Computed values

| crystal | theory | remark | GB energy [J m⁻²] |
|---|---|---|---|
| MnP-type NiSi 64° (1̄ 3̄ 5)/(2̄ 0 1) asymmetric GB | RPBE | not checked against measurements | 1.05 |
| the Σ5 (110)/(7-10)[001] asymmetric tilt grain boundary in bcc Nb | RPBE | the same calculation in r2SCAN missed its lab check; may depend on the cell's size | 1.246 |